Simulation summary

| formula | space group | functional | refractive index at long wavelengths | electronic permittivity | refractive index at 589 nm | birefringence at long wavelengths | birefringence at 589 nm | onset of direct absorption at 1 per μm [eV] |
|---|---|---|---|---|---|---|---|---|
| LiBa2AsO | P2_1/m, #11 | r2SCAN+rVV10 shifted to the HSE06 gap | 2.48 | 6.15 | 2.75 | 0.061 | 0.459 | 1.70 |